Calculations on Ge₂IrU (Immm) with DFT-r2SCAN yield a maximum atomic magnetic moment μ_max of 2.44 μB, a volume magnetization μ0M of 0.00 T, a magnitude of the spin polarization at the Fermi level of 0.00 % and an energy of the lowest non-ferromagnetic order relative to the ferromagnetic state of -42 meV per magnetic atom.

Calculations on the (104) DyMn₂Si₂ surface (I4/mmm) with DFT-r2SCAN yield a specific surface energy of 1.72 J/m^2.

Calculations on Cr8Hf7WF48 (I4/mmm) with r2SCAN+U yield an average volume per atom of 17.2 Å³/atom.

Calculations on Cu₂Hg₃S₄ (C2/c) with DFT-r2SCAN yield a total magnetic moment per atom of 0.00 μ_B/atom.

With a fit to the RPA's screening (on r2SCAN's bands), we obtain for IO₅Pr (C2/c) an inverse screening length of 1.33 Å⁻¹.

With DFT-HSE06, we obtain for CaSnTe2 (R-3m) a calculated band gap Eg of 1.54 eV.

Calculations on Co(B) in BN (F4̄3m) with r2SCAN, against HSE06's band edges yield a donor transition level below the conduction band minimum of 4.18 eV, an acceptor ionization energy of 2.66 eV, a depth of the deepest CTL from the closest band edge of 2.66 eV, a peak emission energy Eem of the defect of 2.67 eV and a classical barrier for nonradiative carrier capture of 3.92 eV.

Calculations on Hᵢ in AgAlCd₂Te₄ (I4̄2m) with the study of a defect in DD-RSH-CAM (with r2SCAN+rVV10's lattice and size correction) yield a DD-RSH-CAM donor transition level below the conduction band minimum of 1.01 eV, an acceptor charge transition level (CTL) of the defect above EV in DD-RSH-CAM of 1.25 eV, a DD-RSH-CAM depth of the defect's deepest level from the nearer band edge of 1.01 eV and a DD-RSH-CAM formation energy of H_i⁺ at the VBM referenced to H₂ gas of 0.79 eV.

Calculations on NaO₈Se₂Y (I4̄) with DFT-HSE06 yield a calculated band gap Eg of 5.73 eV.

With the study of adsorption in HSE06 (starting from r2SCAN+rVV10's structures), we obtain for the (001) Cu₂HgSSe₃Sn surface (Cm) (remark: on one of two sides that nearly tie) a HSE06 adsorption energy of H of 0.88 eV.

Calculations on Hf₄N₂Zn (P6₃/mmc) with DFT-r2SCAN yield a total magnetic moment per atom of 0.00 μ_B/atom.

Calculations on N₂OTiZn₂ (Cmc2₁) with DFT-r2SCAN yield a formation energy per atom of -1.24 eV/atom.

With DFT-r2SCAN, we obtain for Fe₄MnSi₂V (P4/mmm) a calculated band gap Eg of 0.00 eV.

Calculations on the (110) surface of Sc4V23NiGe24 (C2) (no spin) with DFT-PBEsol yield a specific surface energy of 1.99 J/m^2.

With r2SCAN+rVV10, we obtain for KBaPS4 (Pnma) a modulus of elasticity in shear of 10 GPa and a modulus of elasticity of 25 GPa.

Calculations on the (112̄4) AlTiZr surface (P6₃/mmc) with DFT-r2SCAN yield a specific surface energy of 1.98 J/m^2.

With the study of adsorption in HSE06 (starting from r2SCAN's structures), we obtain for the (001) BiErO₆Sr₂ surface (P2₁/c) an energy of adsorption of H₂O from the Heyd–Scuseria–Ernzerhof (HSE06) functional of -1.36 eV, an energy of adsorption of NH₃ from the Heyd–Scuseria–Ernzerhof (HSE06) functional of -1.05 eV and a ΔEad(H₂O) − ΔEad(NH₃) from hybrid DFT (HSE06) of -0.31 eV.

With DFT-r2SCAN, we obtain for the (101) C₄Nb₄Ti surface (C2/m) (remark: on (101), with the saddle 0.41 eV below the gas) a r2SCAN activation energy for NH₃ dissociation from the gas phase of 0.00 eV.

Calculations on Sb₄Se₄Sn (P3̄m1) with optB88-vdW yield a specific surface energy of the easiest face in its most favourable termination of 0.19 J/m^2 and a work function Φ for the most stable facet and termination of 5.15 eV.

With DFT-r2SCAN, we obtain for the (11-20) surface of In4Se3S (P63mc) a r2SCAN energy change on adsorption of CH₄ without dissociation of -0.16 eV.

With DFT-HSE06, we obtain for Al2GeTe (Pna21) a total magnetic moment per atom of 0.00 μ_B/atom.

With r2SCAN+rVV10, we obtain for ordered Sn₀.₇₅Si₀.₂₅ (P4̄m2) a mass density of 5.20 g/cc, a decomposition energy (negative if stable) of 107 meV per atom, a cohesive energy per atom of 3.70 eV/atom and an electronic density of states at the Fermi level N(EF) of 0.00 per eV per atom.

Calculations on HfOZr (P2₁/c) with DFT-r2SCAN yield a formation energy per atom of -1.96 eV/atom.

With derived from HSE06, and from the study of doping limits (r2SCAN+rVV10, against HSE06's band edges), we obtain for ordered Ba₀.₅Ca₀.₅Te₂ (P4/nbm) an energy difference between the n-type and p-type doping limits of 1.51 eV.